Task: estimate the PBE+SOC result for In₂AlNSb₂ (I-4m2, tetragonal) (remark: doubtful: it includes the strain energy of another functional's geometry).
Answer: formation enthalpy 0.18 eV atom⁻¹

Task: estimate the PET-OMat-S (machine-learned potential) result for LiCdB₂ (P-6m2, hexagonal) (superlattice with 3/3 periodicity).
Answer: atomic volume 12.7 Å³ per atom

Q: What does DFT-PBEsol give for SiGe (Pmma) (1 + 1 superlattice)?
A: The atomic volume is 21.4 Å³ per atom.

Task: estimate the SevenNet-0 (machine-learned potential) result for Pd₂Ni₂SeSTe₂ (P3m1, trigonal) (superlattice with 2/2 periodicity) (remark: doubtful: it relaxed to a cell whose proportions differ from the given one's by over 8%).
Answer: formation enthalpy -0.23 eV atom⁻¹

Q: What does DFT-PBE give for MgCdO₂ (P-4m2, tetragonal)?
A: The effective mass of electrons is 0.22 m0.

Task: estimate the PBE+D3 result for an isolated sheet of Sb₂SeTe₂ (parallel bilayer, Te-on-Sb stacking) (remark: doubtful).
Answer: valence band maximum below the vacuum level 5.29 eV

Task: estimate the DFT-PBEsol result for Bi₂AlRuO₆ (R3, rhombohedral) (superlattice with 1/1 periodicity) (remark: doubtful: it includes the strain energy of another functional's geometry).
Answer: formation enthalpy -1.54 eV atom⁻¹

Q: What does HSEsol give for a sheet of ZrS2 (two layers, parallel, S over a deeper S)?
A: The electron affinity (EA) is 5.20 eV.

Q: What does DFT-PBEsol give for TaNbPb₂S₄ (P-3m1, trigonal) (superlattice with 2/2 periodicity)?
A: The formation enthalpy is -0.97 eV atom⁻¹.

Task: estimate the DFT-PBEsol result for an isolated sheet of SnBiSbTe₄ (parallel bilayer, Te-on-Sb stacking) (remark: doubtful).
Answer: valence band maximum below the vacuum level 4.86 eV

Task: estimate the MACE-MPA-0 (machine-learned potential) result for Ca₄AsPO (I4mm, tetragonal) (superlattice with 3/3 periodicity).
Answer: formation enthalpy -1.73 eV atom⁻¹

Q: What does HSE06@PBE give for GaN?
A: The computed band gap is 3.20 eV.
As measured, GaN (P63mc) has a band gap of 3.4 eV (2H).

Task: estimate the WC result for TiPdPtNiSi4 (Pm) (1 + 1 superlattice) (remark: doubtful: the average over energy may be far from the value at the Fermi level itself, and can even change the other way).
Answer: electronic DOS in a window of about ±0.4 eV centered on the Fermi energy 0.541 states/eV per atom

Task: estimate the DFT-r2SCAN result for Cs₂V₂I₃Br₃ (P-3m1, trigonal) (superlattice with 2/2 periodicity) (remark: not the ground state).
Answer: effective mass of electrons 1.52 m0

Q: What does DFT-PBEsol give for MgZnSi2S6 (P1) (2 + 2 superlattice)?
A: The Mg–neighbour distance averaged over the 4 closest atoms is 2.456 Å.

Q: What does PBE+D3(BJ) give for a sheet of PtS2 (two layers, parallel, S over Pt)?
A: The bilayer binding energy is 0.411 J m⁻².

Q: What does PET-MAD-S 1.6 (machine-learned potential) give for Mg₃Zn₃SSe₅ (Cm, monoclinic) (superlattice with 1/1 periodicity)?
A: The Debye temperature from elastic wave velocities is 271.6 K.

Q: What does DFT-PBEsol give for Sn₆SiGe (P-4m2, tetragonal) (superlattice with 3/3 periodicity)?
A: The mass density is 5.410 g/cm³, the average nearest-neighbor distance is 2.694 Å, the lattice parameter along the a axis is 4.447 Å, the lattice parameter c is 37.85 Å, the Si–neighbour distance averaged over the 4 closest atoms is 2.644 Å and the Ge–neighbour distance averaged over the 4 closest atoms is 2.676 Å.

Task: estimate the DFT-PBE result for GaP.
Answer: empirically estimated Vickers hardness 7.730 GPa, aggregate compressional wave velocity V_P 6.008 km s⁻¹, shear sound speed (polycrystalline) 3.572 km s⁻¹ and Debye temperature from elastic wave velocities 427.9 K
As measured, it has a microindentation hardness of 9.2 GPa (300 K), a longitudinal speed of sound of 6.33 km/s, a transverse speed of sound of 3.75 km/s and a Debye temperature of 460 K (zincblende, 300 K).

Task: estimate the PBE+D3(BJ) result for an isolated sheet of InSbSe₂Te (bilayer, 180° twist, Te on top of Se).
Answer: lattice parameter along the a axis 4.053 Å, average nearest-neighbor distance 2.843 Å, vertical distance between the top and bottom atoms 17.10 Å and center-to-center interlayer distance 10.36 Å

Q: What does DFT-HSE06 give for an isolated sheet of WSSe (double layer, 180° relative rotation, Se facing a hollow of the other layer)?
A: The computed band gap is 1.64 eV.

Q: What does DFT-PBEsol give for ScAlB₂N₄ (P3m1, trigonal) (superlattice with 1/1 periodicity)?
A: The directional harmonic mean hole mass ⟨1/m_h*⟩⁻¹ is 0.787 m0.

Q: What does PET-OMat-S (machine-learned potential) give for ZnHgSTe (P3m1)?
A: The B_0 is 45 GPa.

Task: estimate the DFT-PBEsol result for HfSnGeSiO8 (I-4) (1 + 1 superlattice) (remark: doubtful).
Answer: directional harmonic mean hole mass ⟨1/m_h*⟩⁻¹ 1.289 m0